First-principles data

B1WC gives SrPbH$_2$O$_2$ClBr [P3m1, trigonal] (uniaxially strained by +1.6% along [11$\bar{2}$0]) a calculated band gap of 4.1 eV.
BLYP predicts that wurtzite zinc polonide (+2% (0001) biaxial strain) has an energy relative to the unstrained cell of 5.059 meV/atom and a mean in-plane stress, positive in tension of 1.217 GPa.